DFT results

GGA-PBEsol predicts that YCrAsS in P4/nmm (on the lattice of LaCrAsS) has a mean distance to the nearest neighbour of 2.588 Å and a mean distance from the Y site to its 4 nearest neighbours of 2.683 Å.
PBE+D3(BJ) predicts that HfZrSnSe₆ in P3m1 (+2% biaxial strain in the (0001) plane, other dimensions held) has a mean distance to the nearest neighbour of 2.711 Å, a shortest distance from Hf to its first shell of neighbours of 2.694 Å and a longest distance from Hf to its first shell of neighbours of 2.695 Å.
GGA-PBE predicts that orthorhombic NiGe in Pnma (+3% shear strain between [100] and [010]) has a mean distance to the nearest neighbour of 2.354 Å, a shortest distance from Ge to its first shell of neighbours of 2.354 Å and a longest distance from Ge to its first shell of neighbours of 2.524 Å.
GGA-PBEsol predicts that MnRu₂Co in P3m1 (on the lattice of MnFe2Co) has a mean distance to the nearest neighbour of 2.320 Å and a mean distance from the Ru site to its 12 nearest neighbours of 2.448 Å.
GGA-PBEsol predicts that InAl2Sb3 in P3m1 (+1% uniaxial strain along [0001], other dimensions held) has a mean distance to the nearest neighbour of 2.702 Å, a shortest distance from Sb to its first shell of neighbours of 2.674 Å and a longest distance from Sb to its first shell of neighbours of 2.831 Å.
GGA-PBE gives zirconium mononitride (ZrN) in P6₃/mmc (on the lattice of NbN) a mean distance to the nearest neighbour of 2.214 Å and a mean distance from the Zr site to its 6 nearest neighbours of 2.214 Å.
GGA-PBE gives a free-standing 2D crystal of tungsten telluride (WTe₂) (on the lattice of SnTe2) a mean distance to the nearest neighbour of 2.837 Å, a height between the outermost atoms of 3.075 Å and a mean distance from the W site to its 6 nearest neighbours of 2.837 Å.
GGA-PBE gives a free-standing 2D crystal of tantalum(IV) sulfide (TaS₂) (+1% biaxial strain in its plane) a mean distance to the nearest neighbour of 2.488 Å, a height between the outermost atoms of 3.039 Å, a shortest distance from Ta to its first shell of neighbours of 2.488 Å and a longest distance from Ta to its first shell of neighbours of 2.488 Å.